{"compound": "GaP (F-43m) with Si on 1.56% of the P sites (3.9×10²⁰ cm⁻³)", "system": "periodic array of neutral dopants, at the undoped r2SCAN lattice, no spin-orbit coupling", "method": "DFT-r2SCAN", "remark": "the same calculation in HSE06 missed its lab check", "calculated change in the band gap (undoped host with as many holes in jellium) [eV]": 0.012, "optical effective mass (undoped host with as many holes in jellium) [m_e]": 0.441, "unscreened plasma energy (undoped host with as many holes in jellium) [eV]": 1.10}
{"compound": "Zn2SnO4 (P4122) with 6.25% of the O sites occupied by Cl (3.1×10²¹ cm⁻³)", "system": "periodic array of neutral dopants, site beside 3 Zn and 1 Sn, at the undoped r2SCAN lattice, no spin-orbit coupling", "method": "HSE06 on r2SCAN geometries", "remark": "this method missed its lab check", "calculated change in the band gap (undoped host with as many electrons in jellium) [eV]": -0.291, "rise of the absorption edge (undoped host with as many electrons in jellium) [eV]": 1.766, "optical effective mass (undoped host with as many electrons in jellium) [m_e]": 0.539, "unscreened plasma energy (undoped host with as many electrons in jellium) [eV]": 2.81}
{"compound": "2H-MoSe2 (P63/mmc) with a substitutional Sb_Se density of 6.7×10²⁰ cm⁻³ (2.08% of the Se sublattice)", "system": "layered crystal in bulk form, neutral dopant superlattice, r2SCAN+rVV10 cell parameters of the undoped host, SOC excluded", "method": "r2SCAN on r2SCAN+rVV10 geometries", "remark": "the same calculation in HSE06 missed its lab check", "calculated change in the band gap (undoped host with as many holes in jellium) [eV]": 0.009}
{"compound": "cubic SiC (3C, F-43m) with 6.25% of the carbon atoms replaced by selenium (3.0×10²¹ cm⁻³)", "system": "neutral dopants on a regular lattice, r2SCAN cell of the dopant-free crystal, SOC off", "method": "DFT-r2SCAN", "remark": "the same calculation in HSE06 missed its lab check", "calculated change in the band gap (undoped host with as many electrons in jellium) [eV]": -0.056, "optical effective mass (undoped host with as many electrons in jellium) [m_e]": 0.461, "unscreened plasma energy (undoped host with as many electrons in jellium) [eV]": 4.25}